Computed values

LDA predicts that tin sesquioxide (Sn2O3) (space group Pmn2_1, no. 31) has an ion-clamped dielectric constant of 6.34, a wavenumber of the lowest optical phonon at the Γ point of 65 cm⁻¹, a highest zone-centre vibrational frequency including the LO shift of 739 cm⁻¹ and a total width of the hyperbolic bands of 373 cm⁻¹.